DFT results

compound & space group & functional & m_e* [m_e] \\
\hline
N3OTaY2 & Immm & BEEF-vdW & 0.24 \\